Computed values

With ωB97X-D3(BJ), we obtain for gaseous AlMe2(OAc) (name: (acetato)dimethylaluminium) a Hirshfeld atomic charge of Al of 0.55 e, a net Hirshfeld charge of each methyl (CH3) ligand of -0.19 e and a Hirshfeld charge on the acetato ligand of -0.16 e.
Calculations on 2,2,6,6-tetramethyl-3,5-heptanedione (enol) adsorbed on bare Co(0001) (molecularly adsorbed at 0.68 per nm²) with r²SCAN+rVV10 yield a shortest bond from adsorbate C to surface Co of 1.99 Å, a shortest bond from adsorbate O to surface Co of 2.07 Å, a largest C-O bond length change upon adsorption of 0.113 Å, a largest-magnitude change in C-C bond length on adsorption (signed) of 0.088 Å and a largest O-H bond length change upon adsorption of -0.057 Å.